{"formula": "CdMgAsO4F", "sg": "#15", "xc": "r2SCAN+D3(BJ)-ATM", "remark": "doubtful: it includes the strain energy of another functional's geometry", "formation energy [eV per atom]": -2.15}
{"formula": "Mg3Cu2Tl", "sg": "#123", "xc": "r2SCAN", "density [g/cm³]": 6.156, "mean distance to the nearest neighbour [Å]": 2.778, "mean distance from the Tl site to its 12 nearest neighbours [Å]": 3.237}
{"formula": "RuNiGe2", "sg": "#123", "xc": "PBEsol", "resistivity times mean free path, ρλ (mean over directions) [10⁻¹⁶ Ω m²]": 10.61, "resistivity times mean free path, ρλ (in the basal plane) [10⁻¹⁶ Ω m²]": 9.625, "resistivity times mean free path, ρλ (along c) [10⁻¹⁶ Ω m²]": 13.36, "Poisson's ratio (Hill average)": 0.388, "longitudinal speed of sound in a polycrystal [km/s]": 5.130, "transverse speed of sound in a polycrystal [km/s]": 2.192}
{"formula": "CaPb2SnTe4", "sg": "#123", "case": "biaxially strained by +2.4% in the (001) plane", "xc": "LDA", "volume [Å³ per atom]": 32.9}
{"formula": "Zr2AuCu", "sg": "#123", "xc": "r2SCAN", "formation energy [eV per atom]": -0.31}
{"formula": "V2MoO8", "sg": "#35", "case": "biaxially strained by -2% in the (001) plane", "xc": "r2SCAN", "lowest optical phonon at the zone centre (negative if imaginary) [cm⁻¹]": -117.1, "mean electronic relative permittivity": 5.195, "long-wavelength refractive index (mean over directions)": 2.279}
{"formula": "ZrZnGa2", "sg": "P4/mmm", "xc": "PBEsol", "remark": "without LO-TO splitting", "highest zone-center phonon frequency [cm⁻¹]": 243}
{"formula": "KBrF2", "sg": "#12", "xc": "r2SCAN", "volume [Å³ per atom]": 23.9}